Computed values

La2Ni2Si (Cmcm) | GGA-PBEsol | ρ_calc: 6.72 g/cm³ | energy above the lowest-energy combination of other phases: 87 meV atom⁻¹ | density of states at the Fermi level: 0.71 per eV per atom
Mn11Fe2Co25 (P-1) | r²SCAN | ρ_calc: 8.21 g/cm³ | energy above the lowest-energy combination of other phases: 68 meV atom⁻¹ | cohesion energy: 4.38 eV atom⁻¹ | density of states at the Fermi level: 0.52 per eV per atom
PtMo2 (C2/m) | r²SCAN | ρ_calc: 13.90 g/cm³ | energy above the lowest-energy combination of other phases: 88 meV atom⁻¹ | cohesion energy: 5.79 eV atom⁻¹ | density of states at the Fermi level: 0.64 per eV per atom
Na2CdTe2 (Cmc21) | r2SCAN+rVV10 | ρ_calc: 4.66 g/cm³ | energy above the lowest-energy combination of other phases: -5 meV atom⁻¹ | cohesion energy: 2.61 eV atom⁻¹
In6Mg3Te8 (P-3m1) | r2SCAN+rVV10 | ρ_calc: 5.87 g/cm³ | energy above the lowest-energy combination of other phases: 70 meV atom⁻¹ | cohesion energy: 2.98 eV atom⁻¹ | density of states at the Fermi level: 0.26 per eV per atom
IrTiGe (F-43m) | r²SCAN | ρ_calc: 10.00 g/cm³ | energy above the lowest-energy combination of other phases: 42 meV atom⁻¹ | cohesion energy: 5.95 eV atom⁻¹ | density of states at the Fermi level: 1.53 per eV per atom
cubic perovskite PaKO3 | r²SCAN | ρ_calc: 6.39 g/cm³ | energy above the lowest-energy combination of other phases: -63 meV atom⁻¹ | cohesion energy: 6.52 eV atom⁻¹
Cd5CuRh4 (P4/m) | r²SCAN | ρ_calc: 10.66 g/cm³ | energy above the lowest-energy combination of other phases: 32 meV atom⁻¹ | cohesion energy: 3.21 eV atom⁻¹ | density of states at the Fermi level: 0.45 per eV per atom
Ge4SeS3 (P-1) | r2SCAN+rVV10 | ρ_calc: 4.44 g/cm³ | energy above the lowest-energy combination of other phases: 27 meV atom⁻¹ | cohesion energy: 3.78 eV atom⁻¹
A-type Y2O3, ISPIN = 1 | r²SCAN | ρ_calc: 5.54 g/cm³ | cohesion energy: 7.17 eV atom⁻¹ [lab value: Y2O3 (cubic, Ia-3): density 5.03 g/cm³ (X-ray density), cohesive energy 7.27 eV per atom (atomization enthalpy at 298 K, thermochemical cycle)]
Pt4SmB (P6/mmm) | r²SCAN | ρ_calc: 15.98 g/cm³ | energy above the lowest-energy combination of other phases: 18 meV atom⁻¹ | density of states at the Fermi level: 0.29 per eV per atom
Ba2BiScO6 (Fm-3m) | r²SCAN | ρ_calc: 7.04 g/cm³ | cohesion energy: 5.42 eV atom⁻¹
Zr4ScN (C2/c) | r²SCAN | ρ_calc: 5.83 g/cm³ | energy above the lowest-energy combination of other phases: 69 meV atom⁻¹ | cohesion energy: 5.92 eV atom⁻¹ | density of states at the Fermi level: 0.87 per eV per atom
Rb2TeCl2F4 (P-1) | r²SCAN | ρ_calc: 3.35 g/cm³ | energy above the lowest-energy combination of other phases: 24 meV atom⁻¹ | cohesion energy: 3.37 eV atom⁻¹
WCuO4 (Cmmm) | r2SCAN+U | ρ_calc: 7.50 g/cm³ | energy above the lowest-energy combination of other phases: 90 meV atom⁻¹ [lab value: WCuO4 (P-1): density 7.5 g/cm³ (298 K)]
Fe3Ta2Si (P6_3/mmc) | r²SCAN | ρ_calc: 11.71 g/cm³ | energy above the lowest-energy combination of other phases: -61 meV atom⁻¹ | cohesion energy: 6.14 eV atom⁻¹ | density of states at the Fermi level: 0.98 per eV per atom
NiCs2Te2S (P-1) | r2SCAN+rVV10 | ρ_calc: 4.96 g/cm³ | energy above the lowest-energy combination of other phases: 85 meV atom⁻¹ | cohesion energy: 3.26 eV atom⁻¹
NiB (Pnma) | revTPSS | ρ_calc: 7.36 g/cm³ | density of states at the Fermi level: 0.38 per eV per atom [lab value: NiB (CrB type, Cmcm): density 7.13 g/cm³]
scheelite-type LuVO4 (I41/a) | r²SCAN | ρ_calc: 7.05 g/cm³ | energy above the lowest-energy combination of other phases: 20 meV atom⁻¹ | cohesion energy: 6.59 eV atom⁻¹ [lab value: LuVO4 (zircon-type, I41/amd): density 6.266 g/cm³ (single crystal, 296 K, X-ray density, single-crystal X-ray diffraction)]
ZrOSe (P2_13) | r²SCAN | ρ_calc: 6.19 g/cm³ | energy above the lowest-energy combination of other phases: 34 meV atom⁻¹ | cohesion energy: 6.31 eV atom⁻¹
βII-FeLi2SiO4 | r2SCAN+U | ρ_calc: 3.27 g/cm³ | energy above the lowest-energy combination of other phases: -24 meV atom⁻¹
Th5InTe4 (Pmma) | optB88-vdW | ρ_calc: 10.24 g/cm³ | energy above the lowest-energy combination of other phases: 37 meV atom⁻¹ | density of states at the Fermi level: 0.74 per eV per atom
Ra2N (P6_3mc) | r2SCAN+rVV10 | ρ_calc: 6.77 g/cm³ | energy above the lowest-energy combination of other phases: -52 meV atom⁻¹ | cohesion energy: 3.14 eV atom⁻¹ | density of states at the Fermi level: 0.51 per eV per atom
InAuSe2 (R-3m) | r²SCAN | ρ_calc: 7.07 g/cm³ | energy above the lowest-energy combination of other phases: 54 meV atom⁻¹ | cohesion energy: 3.14 eV atom⁻¹
WScBaKO6 (F-43m) | GGA-PBEsol | ρ_calc: 6.34 g/cm³ | energy above the lowest-energy combination of other phases: -8 meV atom⁻¹
BiY3O3 (Pm-3n) | r²SCAN | ρ_calc: 6.63 g/cm³ | energy above the lowest-energy combination of other phases: 116 meV atom⁻¹ | cohesion energy: 6.27 eV atom⁻¹
Co9LaGe4 (I4/mcm) | r²SCAN | ρ_calc: 8.52 g/cm³ | energy above the lowest-energy combination of other phases: 25 meV atom⁻¹ | cohesion energy: 4.62 eV atom⁻¹ | density of states at the Fermi level: 0.61 per eV per atom
Ir3Y3Si (C2/m) | r²SCAN | ρ_calc: 10.17 g/cm³ | energy above the lowest-energy combination of other phases: 50 meV atom⁻¹ | cohesion energy: 6.44 eV atom⁻¹ | density of states at the Fermi level: 0.44 per eV per atom
CuLaS2 (P2_1/c) | r²SCAN | ρ_calc: 5.33 g/cm³ | cohesion energy: 5.13 eV atom⁻¹ [lab value: density 5.3 g/cm³ (monoclinic, single crystal, X-ray density)]
VCuSr2O6 (Fm-3m) | r²SCAN | ρ_calc: 5.65 g/cm³ | energy above the lowest-energy combination of other phases: 143 meV atom⁻¹ | cohesion energy: 5.32 eV atom⁻¹
La2Mo2O9 (P1) | r²SCAN | ρ_calc: 5.49 g/cm³ | energy above the lowest-energy combination of other phases: 18 meV atom⁻¹ | cohesion energy: 6.31 eV atom⁻¹
KAsF6 (R-3m) | r²SCAN | ρ_calc: 3.37 g/cm³ | energy above the lowest-energy combination of other phases: -242 meV atom⁻¹ | cohesion energy: 3.77 eV atom⁻¹